First-principles data

r2SCAN+U, with Eu²⁺ and U = 5 eV gives EuFI [R-3m] a position of the lowest empty 4f level by r2SCAN+U of 11.0 eV and a position of the highest filled 4f level by r2SCAN+U of 0.4 eV. r2SCAN+U, with Eu²⁺ and U = 5 eV predicts that LiEuH3 [Pm-3m] has a position of the lowest empty 4f level by r2SCAN+U of 8.7 eV and a position of the highest filled 4f level by r2SCAN+U of -1.4 eV. r2SCAN+U, with Eu²⁺ and U = 5 eV predicts that EuAlO(BO3) [P-6] has a position of the lowest empty 4f level by r2SCAN+U of 12.5 eV and a position of the highest filled 4f level by r2SCAN+U of 1.9 eV. r2SCAN+U, with Eu²⁺ and U = 5 eV predicts that Cl<sub>15</sub>Eu<sub>8</sub>F [Pm] has a position of the lowest empty 4f level by r2SCAN+U of 12.1 eV and a position of the highest filled 4f level by r2SCAN+U of 1.8 eV. r2SCAN+U, with Eu²⁺ and U = 5 eV gives europium dichloride [Fm-3m] a position of the lowest empty 4f level by r2SCAN+U of 12.0 eV and a position of the highest filled 4f level by r2SCAN+U of 1.7 eV. r2SCAN+U, with Eu²⁺ and U = 5 eV predicts that EuGaBS4 [I222] has a position of the lowest empty 4f level by r2SCAN+U of 10.8 eV and a position of the highest filled 4f level by r2SCAN+U of 0.2 eV. r2SCAN+U, with Eu²⁺ and U = 5 eV gives BClEu<sub>2</sub>N<sub>2</sub> [R-3m] a position of the lowest empty 4f level by r2SCAN+U of 11.2 eV and a position of the highest filled 4f level by r2SCAN+U of 1.0 eV. r2SCAN+U, with Eu²⁺ and U = 5 eV predicts that europium(II) tetraborate [P1] has a position of the lowest empty 4f level by r2SCAN+U of 12.8 eV and a position of the highest filled 4f level by r2SCAN+U of 2.2 eV.